Within r2SCAN+rVV10, the lutetium indium gallium nitride LuIn<sub>3</sub>GaN<sub>5</sub> (space group R3m) is found to have a formation energy of -0.5 eV atom⁻¹.

Within r2SCAN+D3(BJ), RbBrF<sub>2</sub> (space group R-3m) (-2.25% biaxial strain in the (0001) plane, other dimensions held) (remark: without LO-TO splitting) is found to have a top zone-centre optical mode of 468 cm⁻¹.